First-principles data

With PBEsol, we obtain for orthorhombic TiMoSi₄(1 1 0) in F222 (6.1 Å film) a density of states within about 0.2 eV of the Fermi energy of 0.613 states/eV per atom. Calculations on B2 HfRu with PW91+SOC yield a density of states within about 0.2 eV of the Fermi energy of 0.237 states/eV per atom and a ⟨vF⟩ of 7.102 10⁵ m/s. With PBEsol, we obtain for tetragonal RuIrGeSi in P4mm a density of states within about 0.2 eV of the Fermi energy of 0.469 states/eV per atom. Calculations on HfZr2N3 in I4/mmm with PBE yield a density of states within about 0.2 eV of the Fermi energy of 0.320 states/eV per atom. With PBE, we obtain for the (110) surface of CsCl-type MgRh in Pm-3m (8.8 Å film) a density of states within about 0.2 eV of the Fermi energy of 0.921 states/eV per atom. Calculations on tetragonal RuNiAgAl₂(1 1 0) in I4mm (8.4 Å film) with PBEsol yield a density of states within about 0.2 eV of the Fermi energy of 0.459 states/eV per atom. With PBEsol, we obtain for CoCu2 in P-3m1 a density of states within about 0.2 eV of the Fermi energy of 0.775 states/eV per atom, a ⟨vF⟩ of 3.867 10⁵ m/s, a spin polarization near EF of -55.15 % and a maximum site-projected spin moment of 1.504 μB. With PBEsol, we obtain for the (100) surface of MnP-type NiSi in Pnma (7.6 Å film) a density of states within about 0.2 eV of the Fermi energy of 0.569 states/eV per atom. With PBEsol, we obtain for tetragonal NiCu(1 1 0) in P4/nmm (3.5 Å film) a density of states within about 0.2 eV of the Fermi energy of 1.392 states/eV per atom, a spin polarization near EF of -65.37 % and a maximum site-projected spin moment of 0.560 μB. With PBE, we obtain for orthorhombic NbW(0 1 0) in Cmmm (9.0 Å film) a density of states within about 0.2 eV of the Fermi energy of 0.838 states/eV per atom. Calculations on orthorhombic CoNiGeSi in Pmc2₁ with PBEsol yield a density of states within about 0.2 eV of the Fermi energy of 0.334 states/eV per atom. Calculations on FeB-type TiB(0 0 1) (11.3 Å film) with PBEsol yield a density of states within about 0.2 eV of the Fermi energy of 0.694 states/eV per atom.